Computed values

Q: What does RPBE give for Hf diffusion along the (11-22)[1-100] symmetric tilt grain boundary in hcp Ru (remark: the same calculation in r2SCAN missed its lab check)?
A: The energy penalty for substitutional occupancy by Hf relative to its most stable state there is 0.00 eV and the energy difference between the substitutional Hf–vacancy pair on Ru sites and the most stable state of Hf there is 1.58 eV.